* amorphous In-Zn mixed oxide with a molar In-to-Zn ratio of 2:1, metal with a share of the trapped electrons at an O vacancy (charge 0): HSE06 on r²SCAN geometries (remark: such values missed their lab check, which had only other elements; a learned potential made the glass; some sites may ionize in a larger cell; some sites aren't minima in HSE06; some sites include a lasting rearrangement of the glass) size of the quadrupole coupling C_Q of ¹¹⁵In (mean over 34 sites where that is In) 231 MHz, size of the quadrupole coupling C_Q of ¹¹⁵In (lowest of 34 sites where that is In) 103 MHz, size of the quadrupole coupling C_Q of ¹¹⁵In (highest of 34 sites where that is In) 462 MHz, scatter (1σ) of the size of the quadrupole coupling C_Q of ¹¹⁵In (over 34 sites where that is In) 83 MHz, size of the quadrupole coupling C_Q of ¹¹⁵In (mean over the 9 sites where it's bonded to 3 O) 266 MHz, size of the quadrupole coupling C_Q of ¹¹⁵In (mean over the 22 sites where it's bonded to 4 O) 229 MHz
* In-Ga-Zn oxide (amorphous, 4:1:1 metal atomic ratio), nearest metal to an H on metal at an O vacancy holding one H (charge +1): HSE06 on r²SCAN geometries (remark: such values missed their lab check, which had only other elements; a learned potential made the glass; some sites include a lasting rearrangement of the glass) size of the quadrupole coupling C_Q of ¹¹⁵In (mean over 14 sites where that is In) 235 MHz, size of the quadrupole coupling C_Q of ¹¹⁵In (lowest of 14 sites where that is In) 70 MHz, size of the quadrupole coupling C_Q of ¹¹⁵In (highest of 14 sites where that is In) 404 MHz, scatter (1σ) of the size of the quadrupole coupling C_Q of ¹¹⁵In (over 14 sites where that is In) 100 MHz, size of the quadrupole coupling C_Q of ¹¹⁵In (mean over the 6 sites where it's bonded to 4 O and 1 H) 302 MHz, size of the quadrupole coupling C_Q of ¹¹⁵In (mean over the 8 sites where it's bonded to 5 O and 1 H) 184 MHz